Simulation summary

- ScPtCuAu (I-4m2): r2SCAN average Sc Bader charge 1.67 e, average Pt Bader charge -0.95 e, average Cu Bader charge 0.02 e, average Au Bader charge -0.74 e
- Ag2Au2Zn7 (C2/m): r2SCAN shear modulus 29.7 GPa, Young modulus 82.0 GPa, Poisson's ratio ν 0.38, calculated density 10.6 g/cm³, bulk modulus under hydrostatic loading 114 GPa, universal anisotropy factor A_U 3.1
- PdCeRbTe3 (P21/m): r2SCAN+rVV10 minimum Pd–Te interatomic distance 2.65 Å, minimum Ce–Te interatomic distance 3.05 Å, minimum Rb–Te interatomic distance 3.64 Å
- Ti3Ga2Sn (Cmmm): r2SCAN cell volume per atom 17 Å3/atom
- AcCa2NaS4 (P2/m): HSE06 calculated electronic band gap 2.7 eV
- Mn(NO3)2 (Pa-3): r2SCAN+U Néel temperature 0.39 K, T_MF 1.1 K, Weiss constant θ -3.5 K, magnon bandwidth 0.23 meV
- SnGa2V9 (Pmmm): r2SCAN average V Bader charge 0.40 e, average Ga Bader charge -1.15 e, average Sn Bader charge -1.29 e
- ZrBaGe3O9 (P-6c2): r2SCAN per-atom electron population of the occupied Ge(4p) states 1.0, barycentre of the filled part of the Ge 4p band referenced to the valence band edge E_v -3.75 eV, per-atom electron population of the occupied O(2p) states 5.0, barycentre of the filled part of the O 2p band referenced to the valence band edge E_v -1.94 eV